1. ThMgI2Br4 [No. 12]: LDA average volume per atom 34.5 Å³/atom
2. InRb2Br5 [No. 123]: optB88-vdW conduction-band effective mass 0.40 mₑ
3. ordered Mg0.4Zn0.6S0.8Te0.2 [No. 160], +0.75% biaxial strain in the (0001) plane: HSE06 frequency of the lowest Γ-point optical mode (negative values denote imaginary frequencies) 31.75 cm^-1
4. HfSnS2Te2 [P3m1], +2% uniaxial strain along [11-20]: r2SCAN+D3(BJ) average strain perpendicular to the loading direction -0.534 %
5. Mg3ZnO4 [P4/mmm], -1.5% uniaxial strain along [100]: PBEsol strain energy per atom 2.109 meV/atom, uniaxial stress (tension positive) -4.399 GPa
6. AgCuGa2O4 [P-6m2], at 3 GPa: PBEsol theoretical energy gap 0.52 eV
7. Sn2PbMgTe4 [No. 10]: r2SCAN-L (remark: doubtful: it includes the strain energy of another functional's geometry) formation energy per atom -0.46 eV atom⁻¹
8. AlIrTiMg [No. 216]: SCAN+rVV10 formation energy per atom -0.81 eV atom⁻¹
9. Sc8Si5C [No. 82]: MS-PBEl (remark: doubtful: it includes the strain energy of another functional's geometry) formation energy per atom -0.59 eV atom⁻¹
10. cubic ZrMgF6: HSE06 average volume per atom 15.9 Å³/atom
11. ZnLiY4 [No. 123]: MACE-MPA-0 (machine-learned potential) C44 28.31 GPa, Poisson's ratio (Hill) 0.244, longitudinal sound speed in the polycrystalline material 3.824 km s⁻¹, S-wave velocity of the polycrystalline material 2.226 km s⁻¹, Debye temperature derived from elastic moduli 245.3 K
12. Al2Co3Ti [No. 123]: PBEsol+DMFT largest screened d-shell local moment in the paramagnetic phase 0.297 μB, largest instantaneous d-shell magnetic moment 1.593 μB, quasiparticle mass enhancement 1.545
13. Hg3Zn2S4Te [R3m]: PET-MAD-S 1.6 (machine-learned potential) formation energy per atom -0.45 eV atom⁻¹
14. TaO [R-3m], at 4 GPa: SCAN theoretical energy gap 0.00 eV
15. MgRh5 [R32]: HSE12s theoretical energy gap 0.00 eV
16. ordered Mg0.8Zn0.2S0.8Se0.2 [No. 160]: r2SCAN formation energy per atom -1.50 eV atom⁻¹
17. Sc4AlN5 [I4/m]: HSE06 theoretical energy gap 1.31 eV
18. MoHgO4 [No. 15], +2.4% biaxial strain in the (100) plane, other dimensions held: PBEsol theoretical energy gap 2.17 eV
19. PtPdGeSi [No. 26]: PBEsol D(E) averaged from about 0.2 eV below to about 0.2 eV above EF 0.243 states/eV per atom, arithmetic mean of the Voigt and Reuss shear moduli 66.20 GPa, Hill Young's modulus EH 175.3 GPa, Poisson's ratio (Hill) 0.324, longitudinal sound speed in the polycrystalline material 4.845 km s⁻¹, S-wave velocity of the polycrystalline material 2.470 km s⁻¹
20. MoTi3C2N2 [No. 65]: r2SCAN+SOC D(E) averaged from about 0.2 eV below to about 0.2 eV above EF 0.335 states/eV per atom
21. ZnNaSeH [No. 166]: r2SCAN+D4 average volume per atom 18.0 Å³/atom
22. Pt2Si2SO5 [No. 8]: r2SCAN+rVV10 largest normal-mode wavenumber at the simulation cell's Brillouin-zone center 899.4 cm^-1
23. YSrBaAsO6 [No. 216]: HSE06 average volume per atom 13.3 Å³/atom
24. Sn2HfS4Se2 [No. 8]: HSE06+D3(BJ) hole conductivity effective mass (directional harmonic mean) 0.454 mₑ, mixing energy relative to Sn3S4Se2 and Hf3S4Se2 in the Cm structure 46.17 meV/atom